First-principles data

Ru3Pt (Pm-3m), (111) surface, 8.8 Å film | PBE | work function: 5.3 eV